We ran Boltzmann equation in PET-MAD, on a structure that the potential relaxed and DFT didn't on Tl2AgGa3Al4S12 in P2_1 (temperature: 300) and found that its κ_C/(κ_P + κ_C) at 300 K (phonon BTE, ML potential) is 49.43 %, its 4-phonon scattering normalised by total scattering for heat-transporting modes at 300 K (phonon Boltzmann equation, MLFF) is 10.6 %, its thermal-conductivity-weighted median phonon mean free path at 300 K from the BTE with a machine-learning interatomic potential is 1.7 nm, its a-axis lattice thermal conductivity at 300 K (BTE, machine-learned potential) is 0.35 W/m·K, its MLIP-based phonon thermal conductivity in the b direction at 300 K from Boltzmann transport theory is 0.51 W/m·K and its c-axis lattice thermal conductivity at 300 K from the Boltzmann transport equation with a machine-learned potential is 0.40 W/m·K.

When AgCuVO4 in Pnma (temperature: 300) is calculated with Boltzmann equation in PET-OMat, on a structure that the potential relaxed and DFT didn't, the κ_C/(κ_P + κ_C) at 300 K (phonon BTE, ML potential) is 36.63 %, the 4-phonon scattering normalised by total scattering for heat-transporting modes at 300 K (phonon Boltzmann equation, MLFF) is 19.4 %, the thermal-conductivity-weighted median phonon mean free path at 300 K from the BTE with a machine-learning interatomic potential is 4.6 nm, the a-axis lattice thermal conductivity at 300 K (BTE, machine-learned potential) is 1.03 W/m·K, the MLIP-based phonon thermal conductivity in the b direction at 300 K from Boltzmann transport theory is 1.28 W/m·K and the c-axis lattice thermal conductivity at 300 K from the Boltzmann transport equation with a machine-learned potential is 0.97 W/m·K.

We ran Boltzmann equation in PET-MAD, on a structure that the potential relaxed and DFT didn't on Zn2SbI in Pna21 (temperature: 300) and found that its κ_C/(κ_P + κ_C) at 300 K (phonon BTE, ML potential) is 24.00 %, its 4-phonon scattering normalised by total scattering for heat-transporting modes at 300 K (phonon Boltzmann equation, MLFF) is 14.0 %, its thermal-conductivity-weighted median phonon mean free path at 300 K from the BTE with a machine-learning interatomic potential is 15.7 nm, its a-axis lattice thermal conductivity at 300 K (BTE, machine-learned potential) is 0.59 W/m·K, its MLIP-based phonon thermal conductivity in the b direction at 300 K from Boltzmann transport theory is 0.71 W/m·K and its c-axis lattice thermal conductivity at 300 K from the Boltzmann transport equation with a machine-learned potential is 0.63 W/m·K.

When YScO2S in P3m1 (temperature: 300) is calculated with Boltzmann equation in PET-MAD, on a structure that the potential relaxed and DFT didn't, the κ_C/(κ_P + κ_C) at 300 K (phonon BTE, ML potential) is 2.09 %, the 4-phonon scattering normalised by total scattering for heat-transporting modes at 300 K (phonon Boltzmann equation, MLFF) is 5.3 %, the thermal-conductivity-weighted median phonon mean free path at 300 K from the BTE with a machine-learning interatomic potential is 20.7 nm, the a-axis lattice thermal conductivity at 300 K (BTE, machine-learned potential) is 9.24 W/m·K, the MLIP-based phonon thermal conductivity in the b direction at 300 K from Boltzmann transport theory is 9.24 W/m·K and the c-axis lattice thermal conductivity at 300 K from the Boltzmann transport equation with a machine-learned potential is 6.71 W/m·K.

When GaGe2Si4As in R3m (temperature: 300) is calculated with Boltzmann equation in PET-MAD, on a structure that the potential relaxed and DFT didn't, the κ_C/(κ_P + κ_C) at 300 K (phonon BTE, ML potential) is 0.22 %, the 4-phonon scattering normalised by total scattering for heat-transporting modes at 300 K (phonon Boltzmann equation, MLFF) is 9.4 %, the thermal-conductivity-weighted median phonon mean free path at 300 K from the BTE with a machine-learning interatomic potential is 294.7 nm, the a-axis lattice thermal conductivity at 300 K (BTE, machine-learned potential) is 59.90 W/m·K, the MLIP-based phonon thermal conductivity in the b direction at 300 K from Boltzmann transport theory is 59.90 W/m·K and the c-axis lattice thermal conductivity at 300 K from the Boltzmann transport equation with a machine-learned potential is 32.05 W/m·K.

When Pd3GeO8 in R-3m (temperature: 300) is calculated with Boltzmann equation in PET-MAD, on a structure that the potential relaxed and DFT didn't, the κ_C/(κ_P + κ_C) at 300 K (phonon BTE, ML potential) is 1.00 %, the 4-phonon scattering normalised by total scattering for heat-transporting modes at 300 K (phonon Boltzmann equation, MLFF) is 3.0 %, the thermal-conductivity-weighted median phonon mean free path at 300 K from the BTE with a machine-learning interatomic potential is 191.1 nm, the a-axis lattice thermal conductivity at 300 K (BTE, machine-learned potential) is 41.69 W/m·K, the MLIP-based phonon thermal conductivity in the b direction at 300 K from Boltzmann transport theory is 41.69 W/m·K and the c-axis lattice thermal conductivity at 300 K from the Boltzmann transport equation with a machine-learned potential is 52.46 W/m·K.

When BeZn2GeP2Se2 in Pmc21 (temperature: 300) is calculated with Boltzmann equation in PET-MAD, on a structure that the potential relaxed and DFT didn't, the κ_C/(κ_P + κ_C) at 300 K (phonon BTE, ML potential) is 0.66 %, the 4-phonon scattering normalised by total scattering for heat-transporting modes at 300 K (phonon Boltzmann equation, MLFF) is 7.1 %, the thermal-conductivity-weighted median phonon mean free path at 300 K from the BTE with a machine-learning interatomic potential is 208.3 nm, the a-axis lattice thermal conductivity at 300 K (BTE, machine-learned potential) is 24.99 W/m·K, the MLIP-based phonon thermal conductivity in the b direction at 300 K from Boltzmann transport theory is 16.93 W/m·K and the c-axis lattice thermal conductivity at 300 K from the Boltzmann transport equation with a machine-learned potential is 22.79 W/m·K.

We ran Boltzmann equation in PET-MAD, on a structure that the potential relaxed and DFT didn't on K2ZnV2O7 in P-421m (temperature: 300) and found that its κ_C/(κ_P + κ_C) at 300 K (phonon BTE, ML potential) is 42.43 %, its 4-phonon scattering normalised by total scattering for heat-transporting modes at 300 K (phonon Boltzmann equation, MLFF) is 17.2 %, its thermal-conductivity-weighted median phonon mean free path at 300 K from the BTE with a machine-learning interatomic potential is 5.3 nm, its a-axis lattice thermal conductivity at 300 K (BTE, machine-learned potential) is 1.02 W/m·K, its MLIP-based phonon thermal conductivity in the b direction at 300 K from Boltzmann transport theory is 1.02 W/m·K and its c-axis lattice thermal conductivity at 300 K from the Boltzmann transport equation with a machine-learned potential is 0.58 W/m·K.